Computed values

According to r²SCAN, SrPb3Ti2O8 (strontium lead titanium oxide) (Amm2) has a harmonic average of the effective mass of holes over crystal directions of 0.447 m₀.